DFT results

Compound; System; Method; Remark; Result
gaseous MnCp(CO)2(NH3); name: amminedicarbonyl(cyclopentadienyl)manganese; B2GP-PLYP-D3(BJ)//ωB97X-D3(BJ); "not checked against measurements; the double hybrid and the other functionals disagree; spin-contaminated"; adiabatic electron affinity for forming the anion as weakly bound fragments -0.58 eV
gaseous SiF3(hmds); name: (bis(trimethylsilyl)amino)trifluorosilane; B2GP-PLYP-D3(BJ)//ωB97X-D3(BJ); "not checked against measurements; the ion is at best metastable; a dipole-bound anion wouldn't show in this basis"; adiabatic electron affinity (AEA) -0.86 eV
gaseous Sn(dmae)2; name: bis(2-dimethylaminoethoxo)tin; ωB97M-V//ωB97X-D3(BJ); "not checked against measurements; the ion is at best metastable"; "adiabatic electron affinity including structural rearrangement of the anion -0.35 eV; anion VDE (rearranged anion structure) 1.26 eV"
gaseous BH(tBu)2; name: bis(tert-butyl)borane; r²SCAN-D4//ωB97X-D3(BJ); "not checked against measurements; more diffuse functions might bind the anion more; the ion is at best metastable"; "adiabatic electron affinity (AEA) -0.04 eV; vertical detachment energy of the anion 0.33 eV"
gaseous ZrPh(OMe)3; name: trimethoxo(phenyl)zirconium; PBE0-D3(BJ)//ωB97X-D3(BJ); "not checked against measurements; the ion is at best metastable"; "adiabatic electron affinity (AEA) -0.08 eV; vertical detachment energy of the anion 0.85 eV"
gaseous WF(NH2); name: amidofluorotungsten; r²SCAN-D4//ωB97X-D3(BJ); "not checked against measurements; a ground state's spin is unsure; this method's vertical and adiabatic electronic energies are in an impossible order, so at least one is poor"; adiabatic electron affinity (AEA) 0.88 eV
gaseous V(NHMe)3; name: tris(methylamido)vanadium; ωB97M-V//ωB97X-D3(BJ); not checked against measurements; adiabatic electron affinity (AEA) 0.48 eV
gaseous Sb(NEtMe)2(OH); name: bis(ethylmethylamido)(hydroxo)antimony; B2GP-PLYP-D3(BJ)//ωB97X-D3(BJ); "not checked against measurements; the ion is at best metastable"; "adiabatic electron affinity (AEA) -0.10 eV; vertical detachment energy of the anion 1.19 eV"
gaseous Zr(SH); name: (sulfanyl)zirconium; r²SCAN-D4//ωB97X-D3(BJ); "not checked against measurements; a ground state's spin is unsure; the neutral has a lower form; this method's vertical and adiabatic electronic energies are in an impossible order, so at least one is poor"; adiabatic electron affinity including structural rearrangement of the anion 2.55 eV
gaseous CuCl(NMe3); name: chloro(trimethylamine)copper; PBE0-D3(BJ)//ωB97X-D3(BJ); "not checked against measurements; the ion is at best metastable; a dipole-bound anion wouldn't show in this basis"; adiabatic electron affinity for forming the anion as weakly bound fragments -0.26 eV
gaseous Cr(NH2); name: amidochromium; ωB97M-V//ωB97X-D3(BJ); not checked against measurements; adiabatic electron affinity (AEA) 0.63 eV
gaseous NiCl2(C2H4); name: dichloro(ethylene)nickel; B2GP-PLYP-D3(BJ)//ωB97X-D3(BJ); "not checked against measurements; spin-contaminated; this method's vertical and adiabatic electronic energies are in an impossible order, so at least one is poor"; adiabatic electron affinity (AEA) 2.75 eV
gaseous MoCl(NCMe)2; name: bis(acetonitrile)chloromolybdenum; PBE0-D3(BJ)//ωB97X-D3(BJ); "not checked against measurements; the ion may have a lower form"; adiabatic electron affinity (AEA) 1.33 eV
gaseous Zr(O)H; name: hydridooxozirconium; PBE0-D3(BJ)//ωB97X-D3(BJ); -; adiabatic electron affinity (AEA) 1.13 eV
gaseous Cu(CO); name: carbonylcopper; r²SCAN-D4//ωB97X-D3(BJ); "not checked against measurements; a ground state's spin is unsure; this method's vertical and adiabatic electronic energies are in an impossible order, so at least one is poor"; adiabatic electron affinity for forming the anion as weakly bound fragments 0.43 eV
gaseous PtHMe(cod); name: (1,5-cyclooctadiene)hydrido(methyl)platinum; r²SCAN-D4//ωB97X-D3(BJ); "not checked against measurements; the ion is at best metastable; a dipole-bound anion wouldn't show in this basis"; adiabatic electron affinity (AEA) 0.01 eV
gaseous PCl(hmds); name: (bis(trimethylsilyl)amido)chlorophosphorus; ωB97M-V//ωB97X-D3(BJ); not checked against measurements; adiabatic electron affinity (AEA) 1.42 eV
gaseous MgPh; name: phenylmagnesium; ωB97M-V//ωB97X-D3(BJ); not checked against measurements; adiabatic electron affinity (AEA) 1.18 eV
gaseous MgCp(NHtBu); name: (tert-butylamido)(cyclopentadienyl)magnesium; PBE0-D3(BJ)//ωB97X-D3(BJ); "not checked against measurements; the ion is at best metastable"; "adiabatic electron affinity (AEA) 0.03 eV; vertical detachment energy of the anion 0.64 eV"
gaseous WEt4; name: tetraethyltungsten; ωB97M-V//ωB97X-D3(BJ); not checked against measurements; adiabatic electron affinity including structural rearrangement of the anion 0.12 eV
gaseous In(OH)(Me-amd); name: (N,N'-dimethylacetamidinato)(hydroxo)indium; ωB97M-V//ωB97X-D3(BJ); not checked against measurements; adiabatic electron affinity (AEA) 1.77 eV
gaseous Ni(CO)2(NCMe); name: (acetonitrile)dicarbonylnickel; PBE0-D3(BJ)//ωB97X-D3(BJ); "not checked against measurements; the ion may have a lower form"; adiabatic electron affinity (AEA) 0.44 eV
gaseous TiCl4(py); name: tetrachloro(pyridine)titanium; ωB97M-V//ωB97X-D3(BJ); "not checked against measurements; far from the other functionals"; "adiabatic electron affinity (AEA) 2.83 eV; vertical detachment energy of the anion 3.22 eV"
gaseous BMe(OPh); name: methyl(phenoxo)boron; ωB97M-V//ωB97X-D3(BJ); not checked against measurements; adiabatic electron affinity (AEA) 0.48 eV